crystal & space group & method & result \\
\hline
tetragonal Sn2CdBeAs4 & I-42m, no. 121 & r2SCAN+rVV10 & formation energy per atom -0.21 eV atom⁻¹ \\
cubic Ir8Ni15B6 & Fm-3m, no. 225 & DFT-r2SCAN & net spin moment 0.35 Bohr magnetons per atom \\
HoZnPO & R-3m & r2SCAN+rVV10 & shear modulus μ 65 GPa; Young modulus 165 GPa \\
TiAlSi & P4/nmm & DFT-r2SCAN & net spin moment 0.00 Bohr magnetons per atom \\